Calculated properties

Within DD-PBE0 on HSE06 geometries, the Mg-B pair (Mg<sub>B</sub>–B<sub>N</sub>) in hexagonal BN (at the measured lattice, charge 0, spin 1/2, about C1 symmetry, nucleus: B with 2 N at 1.42 to 1.47 Å and 1 B at 1.61 Å, 1.61 Å from the atom with the most spin, mean of 2 alike) is found to have an isotropic ¹¹B hyperfine coupling a of -22.7 MHz, an axial ¹¹B hyperfine coupling b (A∥ = a + 2b) of 3.40 MHz, a quadrupole coupling eQVzz/h of ¹¹B of 4.00 MHz and a net spin on the atom (in its Voronoi cell) of 0.061 electrons. The Li-B pair (Li<sub>Mg</sub>–B<sub>Mg</sub>) in MgO (charge +1, spin 1/2, about Cs symmetry, nucleus: B with 3 O at 1.39 to 1.42 Å, 2 Mg at 2.41 Å and 1 Li at 2.44 Å, part of the defect, 2.79 Å from the atom with the most spin) was studied in PBEsol on HSE06 geometries (remark: HSE06, which gave the structure, may spread the hole too far), where its isotropic ¹¹B hyperfine coupling a equals -0.41 MHz, its axial ¹¹B hyperfine coupling b (A∥ = a + 2b) equals 0.47 MHz, its quadrupole coupling eQVzz/h of ¹¹B equals 3.15 MHz and its net spin on the atom (in its Voronoi cell) equals -0.001 electrons. Within hybrid DFT (HSE06), the B-B pair (B<sub>Si</sub>–B<sub>Si</sub>) in sinoite (Si<sub>2</sub>N<sub>2</sub>O) (charge -1, spin 1/2, about C1 symmetry, nucleus: B with 1 O at 1.47 Å and 3 N at 1.55 to 1.69 Å, part of the defect, 1.69 Å from the atom with the most spin) (remark: in a test radical the isotropic part was over 25% off the all-electron value) is found to have an isotropic ¹¹B hyperfine coupling a of -16.4 MHz and an axial ¹¹B hyperfine coupling b (A∥ = a + 2b) of 2.03 MHz.